{"compound": "Sc2N", "space_group": "R-3m", "method": "PBEsol", "modulus of rigidity (G) [GPa]": 60, "modulus of elasticity in tension [GPa]": 152}
{"compound": "Ag4Mo5O17", "space_group": "P-1, #2", "method": "r²SCAN", "modulus of rigidity (G) [GPa]": 20, "modulus of elasticity in tension [GPa]": 53}
{"compound": "Ga2SeS", "space_group": "P-3m1, #164", "method": "r2SCAN+rVV10", "modulus of rigidity (G) [GPa]": 21, "modulus of elasticity in tension [GPa]": 53}
{"compound": "ZrNbO4", "space_group": "C2/m, #12", "method": "r2SCAN+rVV10", "modulus of rigidity (G) [GPa]": 96, "modulus of elasticity in tension [GPa]": 246}
{"compound": "Mg2Ge3O8", "space_group": "C2/m", "method": "r2SCAN+rVV10", "modulus of rigidity (G) [GPa]": 55, "modulus of elasticity in tension [GPa]": 148}
{"compound": "RhSbS", "space_group": "P213", "method": "r2SCAN+rVV10", "modulus of rigidity (G) [GPa]": 83, "modulus of elasticity in tension [GPa]": 207}
{"compound": "SmBi3S6", "space_group": "P21/m, #11", "method": "r2SCAN+rVV10", "modulus of rigidity (G) [GPa]": 20, "modulus of elasticity in tension [GPa]": 52}
{"compound": "Zr2Te3", "space_group": "C2/m, #12", "method": "r²SCAN", "modulus of rigidity (G) [GPa]": 33, "modulus of elasticity in tension [GPa]": 81}
{"compound": "BaCaPd", "space_group": "P21/c", "method": "r²SCAN", "modulus of rigidity (G) [GPa]": 10, "modulus of elasticity in tension [GPa]": 26}
{"compound": "K2CeAg2S4", "space_group": "C2/m, #12", "method": "r2SCAN+rVV10", "modulus of rigidity (G) [GPa]": 21, "modulus of elasticity in tension [GPa]": 54}
{"compound": "Th3NpN6", "space_group": "R-3", "method": "r²SCAN", "modulus of rigidity (G) [GPa]": 60, "modulus of elasticity in tension [GPa]": 160}
{"compound": "NbNi2B2", "space_group": "I4/mmm, #139", "method": "r²SCAN", "modulus of rigidity (G) [GPa]": 177, "modulus of elasticity in tension [GPa]": 440}
{"compound": "IrBi2", "space_group": "Pnnm, #58", "method": "r2SCAN+rVV10", "modulus of rigidity (G) [GPa]": 42, "modulus of elasticity in tension [GPa]": 110}
{"compound": "AsTe", "space_group": "Fm-3m, #225", "method": "r²SCAN", "modulus of rigidity (G) [GPa]": 23, "modulus of elasticity in tension [GPa]": 62}
{"compound": "CaY3Se4", "space_group": "I4/mmm, #139", "method": "r2SCAN+rVV10", "modulus of rigidity (G) [GPa]": 43, "modulus of elasticity in tension [GPa]": 109}
{"compound": "UNi4P2", "space_group": "P42/mnm, #136", "method": "r²SCAN", "modulus of rigidity (G) [GPa]": 73, "modulus of elasticity in tension [GPa]": 193}
{"compound": "Mg30MnNbO32", "space_group": "P4/mmm, #123", "method": "r2SCAN+U", "modulus of rigidity (G) [GPa]": 126, "modulus of elasticity in tension [GPa]": 301}
{"compound": "GeCl4", "space_group": "P21/c, #14", "method": "r2SCAN+rVV10", "modulus of rigidity (G) [GPa]": 5, "modulus of elasticity in tension [GPa]": 13}
{"compound": "MgFeVMo3O14", "space_group": "P21, #4", "method": "r2SCAN+U", "modulus of rigidity (G) [GPa]": 27, "modulus of elasticity in tension [GPa]": 71}
{"compound": "Zr3Be2B4", "space_group": "P-62m, #189", "method": "r²SCAN", "modulus of rigidity (G) [GPa]": 189, "modulus of elasticity in tension [GPa]": 428}
{"compound": "GaZr4Se8", "space_group": "F-43m", "method": "r2SCAN+rVV10", "modulus of rigidity (G) [GPa]": 27, "modulus of elasticity in tension [GPa]": 69}
{"compound": "A15 V3Ge", "space_group": "Pm-3n, #223", "method": "r²SCAN", "modulus of rigidity (G) [GPa]": 67, "modulus of elasticity in tension [GPa]": 181}
{"compound": "Fe2V4O13", "space_group": "P21/c, #14", "method": "r2SCAN+U", "modulus of rigidity (G) [GPa]": 29, "modulus of elasticity in tension [GPa]": 70}
{"compound": "Bi2Ge3S6", "space_group": "R3m, #160", "method": "r2SCAN+rVV10", "modulus of rigidity (G) [GPa]": 19, "modulus of elasticity in tension [GPa]": 47}
{"compound": "HfIr2Zn", "space_group": "Fm-3m, #225", "method": "r²SCAN", "modulus of rigidity (G) [GPa]": 99, "modulus of elasticity in tension [GPa]": 260}
{"compound": "C54 TiGe2", "space_group": "Fddd", "method": "r²SCAN", "modulus of rigidity (G) [GPa]": 92, "modulus of elasticity in tension [GPa]": 221}
{"compound": "CrSbO4", "space_group": "Cmmm, #65", "method": "r2SCAN+U", "modulus of rigidity (G) [GPa]": 119, "modulus of elasticity in tension [GPa]": 303}
{"compound": "LaIr6B4", "space_group": "P6/mmm, #191", "method": "r²SCAN", "modulus of rigidity (G) [GPa]": 127.9, "modulus of elasticity in tension [GPa]": 327}
{"compound": "rutile GeO2", "space_group": "P42/mnm, #136", "method": "r2SCAN+rVV10", "modulus of rigidity (G) [GPa]": 150, "modulus of elasticity in tension [GPa]": 376, "lab value": "shear modulus 150.9 GPa (rutile, 293 K, Hill average of single-crystal elastic constants, ultrasonic pulse), Young's modulus 378 GPa (tetragonal)"}
{"compound": "W3TeO12", "space_group": "P1, #1", "method": "r2SCAN+U", "modulus of rigidity (G) [GPa]": 78, "modulus of elasticity in tension [GPa]": 168}
{"compound": "MgZr2Ga2", "space_group": "P4/mbm, #127", "method": "r²SCAN", "modulus of rigidity (G) [GPa]": 69, "modulus of elasticity in tension [GPa]": 171}
{"compound": "Hf3AlC2 MAX phase", "method": "r²SCAN", "modulus of rigidity (G) [GPa]": 131, "modulus of elasticity in tension [GPa]": 311}